First-principles data

optB86b-vdW on r²SCAN geometries gives dissolved La in TiSi2 (Cmcm) (rich limits set by the pure elements or spontaneous vacancies, ignoring other compounds) (remark: the same calculation in r2SCAN missed its lab check) an equilibrium activation energy of diffusion by Si vacancies, from its most stable site (Ti-rich) of -0.06 eV and an equilibrium activation energy of diffusion by Si vacancies, from its most stable site (Si-rich) of 3.02 eV.